According to TASK on r2SCAN geometries, rhombohedral (R3m) InGaZnO4 in which 4% of the Zn is replaced by Si ([Si] = 4.9×10²⁰ cm⁻³) (gallium and zinc occupying different crystal layers, neutral dopant superlattice, r2SCAN cell parameters of the undoped host, site symmetry m (Cs), SOC excluded) (remark: not checked against measurements) has a no. of mobile electrons per dopant atom of 2.
According to r2SCAN+rVV10, TaF5 precursor or reactant on an unpassivated monoclinic ZrO2(-111) surface (intact molecule, surface coverage 0.75 nm^-2) (remark: not checked against measurements; counts from the monomer, though the vapour can be largely dimers) has an adsorption energy E_ads (negative = exothermic) of -3.47 eV.
At the r²SCAN level, an O atom (neighbours Ga at 1.84 Å (which has 4 O), Ga at 1.98 Å (4 O), Ga at 2.12 Å (5 O), Ga at 2.25 Å (5 O); 2.4 Å from the defect) at an O vacancy holding two H (charge 0; as two H on metals; the missing O was bonded to 3 Ga; nearest metals Ga at 1.7 Å, Ga at 1.9 Å, Ga at 2.1 Å, Zn at 2.9 Å and Ga at 3.0 Å) in gallium zinc oxide (amorphous, 5 Ga per 1 Zn) (remark: not checked against measurements; a learned potential made the glass; with the core hole its sign may differ) shows an O 1s binding energy shift in the initial-state approximation, relative to the O mean in the pristine film of -0.48 eV and an initial-state chemical shift of the O 1s XPS binding energy from the same atom's defect-free value of -0.48 eV.
At the r2SCAN molecular dynamics level, one impact of a neutral 15 eV Ar atom on initially clean Si(100)-p(2×2) buckled-dimer surface with F at a coverage of 13.5 × 10¹⁴ cm⁻² (straight down the normal, aimed 0.72 Å off the F atom sitting 1.0 Å above the top and 1.81 Å off the Si atom sitting 0.2 Å below the top, slab at 0 K) (remark: not checked against measurements; one trajectory, not a mean) shows a broken-bond count in the slab among the atoms that remain, after relaxation of 3 and a count of newly formed bonds among the remaining slab atoms after relaxation of 2.
According to RPBE//r2SCAN+rVV10, the reaction SnI2* + F* + SiI4(g) → SnI3* + SiFI3(g) at a top Sn atom (originally bonded to 6 F) on SnF4(001) (1.65 nm² cell) (remark: not checked against measurements; a state may be metastable) has a reaction energy of ligand uptake of -0.97 eV.
At the r2SCAN+rVV10 level, the reaction AlHMe2 → AlMe2* + H* (dissociative adsorption) on bare Cu(111) (0.88 nm² cell) (remark: not checked against measurements) shows an adsorption energy of the reactant before it reacts (negative values mean binding) of -1.75 eV and a reaction energy relative to the separated reactants of -1.87 eV.
At the r2SCAN+rVV10 on rescaled PBEsol geometries level, adsorbed atomic O on the (111) surface of Co in Fm-3m (unreconstructed, with the B step (close-packed, with a triangular microfacet), on the vicinal (332) surface with terraces 11.3 Å wide, one O per 7.3 Å of step, with O in the terrace's middle, in an hcp hollow, bonded to 3 Co of the terrace) shows an O site moment, m(O) of 0.2 μ_B.
According to PBEsol, the band of the Si-N stretch of NH2 bonded to Hf and Si (3 modes per cell) at the reacting site after the step N-H* + HfI4 → N-HfI3* + HI on β-Si3N4(0001) with 6.0 NH2 and 6.0 NH per nm² (1.5 nm² cell) (remark: not checked against measurements; the product may have lower forms; rough, from few k-points) has an IR intensity per cell summed over both in-plane directions of 640 km/mol.
According to RPBE on r2SCAN geometries, dissolved Hf in V2N in P-31m (rich limits set by the pure elements or spontaneous vacancies, ignoring other compounds) (remark: the same calculation in r2SCAN missed its lab check) has an equilibrium Ea for V-vacancy-assisted diffusion from the ground-state site, V-rich of 4.78 eV and an equilibrium activation energy Q for diffusion via V vacancies in the N-rich limit, measured from its lowest-energy site of 3.50 eV.
According to ωB97M-V/C-PCM//B3LYP-D4, F⁻/NH4⁺ attack on the Si–N bond of Si(OSiH3)(NH2)2–NHSiH3 (SiON cluster model) in water (extra explicit H2O: 3, etchant: 1 mol/L, preassociated, mechanism: associative) (remark: this method missed its lab check; probably overstates the barrier, as another protonated group would leave first; ωB97M-V's Si-N barriers are far below those from measured etch rates) has a ΔG‡ at 25 °C (maximum rise in G from the reactants or any prior on- or off-path minimum) of 60.7 kJ/mol and a common logarithm of the transition-state theory (TST) rate per bond per second with 1 molar pre-associated etchant at 25 °C of 2.2.
According to r2SCAN+rVV10 on rescaled rev-vdW-DF2 geometries, Sc_Co in CoSi(100) (Co/Si-terminated, site depth 0.9 Å) (Sc shifts off the site during geometry optimization) (remark: the same calculation in rev-vdW-DF2 missed its lab check on pure metals; the slab may have a lower magnetic state; the clean slab may be magnetic) has a reaction energy for substituting Sc for Co, consuming solid Sc and forming ferromagnetic solid Co of -0.49 eV.
According to r2SCAN+rVV10, one Ne atom in amorphous MgAl2O4 (remark: not checked against measurements; a learned potential made the glass) has an activation energy for permeation, from the gas phase to the top of the easiest path through the glass (median of 5 cells) of 2.38 eV, a zero-point-corrected permeation barrier (maximum along the most favorable pathway through the glass, referenced to the isolated gas-phase species, median of 5 simulation cells) of 2.43 eV, a median Ea for diffusion (highest transition state on the easiest route through the glass vs. the most stable site, n = 5 cells) of 2.16 eV and an E_diff incl. ZPE (top of easiest path through the glass vs. lowest site, median of 5 cells) of 2.16 eV.
According to PBEsol on r2SCAN+rVV10 geometries, SrHfO3 (perovskite, 8 f.u.) with In-for-Hf substitution (×1) and interstitial H (×1) (minimum-energy configuration among those sampled, fully optimized, P1 symmetry, a ≤ b ≤ c in pseudocubic notation) (remark: not checked against measurements) has an avg. In Born effective charge (BEC, aa component) of 3.62 e, an average Z*bb(In) of 3.68 e, a mean Z*cc(In) of 3.36 e, an avg. O Born effective charge (BEC, aa component) of -2.66 e, an average Z*bb(O) of -2.65 e and a mean Z*cc(O) of -2.62 e.
At the LAK on r2SCAN geometries level, an O atom (bonded to 3 Ga; 3.46 Å from the defect) at interstitial H (charge -1; as a hydroxyl; nearest metals Ga at 2.2 Å, Ga at 2.3 Å, Ga at 2.3 Å, Ga at 2.6 Å and Ga at 2.7 Å) in indium gallium oxide (amorphous, 1 In per 5 Ga) (remark: such values missed their lab check; a learned potential made the glass; metals trap two of the electrons, and in HSE06 such forms are almost never as stable as charge +1; includes a lasting rearrangement of the glass) shows a ¹⁷O quadrupole coupling constant (C_Q) of 4.32 MHz.
According to RPBE//rev-vdW-DF2, the SiH3Cl* → SiH3* + Cl* step on PtSi(011) with Si termination, axes b < a < c, and 5.1 F per nm² preadsorbed (in-plane cell area 1.58 nm²) (remark: the reactant is unbound in this method, so this means little) has an activation energy from the adsorbed reactant of 1.90 eV.
According to PBEsol, a 1T-PtSe2-monolayer-supported Sb6 cluster (lowest-energy structure found, unreacted with the surface) (remark: the same calculation in r2SCAN+rVV10 missed its lab check; a cluster changed between flat and heaped in this method; the flat form isn't level) has a per-atom atomization energy of the supported cluster, to free atoms and the bare surface of 2.73 eV, an energy cost of dividing into two surface-bound clusters with 4 and 2 atoms of 1.46 eV and an energy cost of dividing into two surface-bound clusters with 3 and 3 atoms of 2.19 eV.
According to r2SCAN+rVV10, the reaction Al* + 3 F* + 3 H2O(g) → Al(OH)3(g) + 3 HF(g) at the added Al atom (originally bonded to 5 F) on α-AlF3(01-12) with an added AlF3 monomer (surface area of 1.92 nm² per cell) (remark: this method missed its lab check on which materials etch) has an overall reaction energy, normalised to the number of atoms removed of 4.96 eV.
According to HSE06, La- and P-codoped o-HfO2 (Pca2₁), La at 3.12% and P at 3.12% of the cation sublattice (at zero stress, single quasirandom Hf30LaPO64 supercell without domain walls, tensor axes: 1 long axis, 3 along P (P = 0 in fluorite)) (remark: not checked against measurements) has an elastic tensor component C44 of 90 GPa, an elastic tensor component C55 of 72 GPa and an elastic tensor component C66 of 114 GPa.
According to r2SCAN with a full core hole, an O atom (neighbours Ga at 1.95 Å (which has 4 O), Zn at 1.95 Å (4 O), Zn at 1.96 Å (4 O), Zn at 2.02 Å (4 O)) in gallium zinc oxide (amorphous, 1 Ga per 5 Zn) (melt-quench model no. 3, without defects, 1 eV smearing, energy calibration from the experimental ZnO peak position) (remark: not checked against measurements; a learned potential made the glass) has an oxygen K-edge photoabsorption cross section at peak 1 of 3 of 1.06 Mb, a maximum cross-section σ_max of O K-edge absorption peak 2 of 3 of 1.06 Mb and a photoabsorption cross-section σ at the 3rd of 3 O K-edge peaks of 0.42 Mb.
According to transition-state theory with Eckart tunneling on ωB97M-V//ωB97X-D3(BJ), gas-phase abstraction from YCl3 by SiCl3 to form YCl2 and SiCl4 (remark: not checked against measurements; in ωB97M-V at 300 °C it's limited by the products' separation, so only an upper bound; overstated, as the saddle lies below the reactants) has a log10 of the fraction of collisions leading to reaction at 100 °C (high-pressure limit) of -8.3, a log10 of the fraction of collisions leading to reaction at 200 °C (high-pressure limit) of -6.7, a log10 of the fraction of collisions leading to reaction at 300 °C (high-pressure limit) of -5.6 and a log10 of the fraction of collisions leading to reaction at 400 °C (high-pressure limit) of -4.9.
According to LDA, polar orthorhombic (Pca21) Hf0.5Zr0.5O2 with Ti on 12.5% of the cation sites ((001) film at 0% biaxial strain, one quasi-random Hf14Zr14Ti4O64 cell, uniform polarization reversal with oxygen crossing the cation planes, through Pbcm) (remark: not checked against measurements) has an activation barrier for ferroelectric switching of 118.7 meV per formula unit, a ΔE(reversed − initial), same dopant site occupancy of 0.3 meV per formula unit and a c-axis spontaneous polarization, half the polarization change on switching of 67.3 μC cm⁻².
According to DD-r2SCAN, the complex formed by a phosphorus dopant on a nitrogen site and a gallium vacancy defect in GaN (N↑ − N↓ equivalent to 1 μB at q = 0 and 0 μB at q = -1) (remark: the same atoms are lower as another defect; it has rearranged away from the named sites) has an acceptor level (0/1-) above Ev of 3.53 eV and an acceptor level (0/1-) below Ec of 0.16 eV.
According to r2SCAN+rVV10, an isolated Pd adatom at the A step of stepped Ir(111) (square microfacet) has an E_step − E_terrace (adatom at the lower step edge) of -1.002 eV.
According to HSE06, tetragonal (P42/nmc) ZrO2 with N on 1.56% of the anion sites and Cl on 1.56% of the anion sites (stress-free, Zr32O62NCl cell) (remark: not checked against measurements; the tetragonal cell is distorted, and is tetragonal only on average) has a ⟨ε∞⟩ of 4.74.